Simulation summary

GaAs (gallium monoarsenide), pair made of Sn substituting for Ga and B substituting for Ga, charge +1, atom: As with 1 B at 2.17 Å, 2 Ga at 2.51 Å and 1 Sn at 2.63 Å, 2.2 Å from the defect by r2SCAN ΔSCF (remark: such values missed their lab check; one k-point can split like atoms by about 0.3 eV) → EB(As 3d) − EB(As 3d, perfect crystal) 0.68 eV, initial-state contribution to the As 3d core-level shift relative to the perfect crystal 0.75 eV, screening contribution to the As 3d binding-energy shift with respect to the pristine crystal -0.07 eV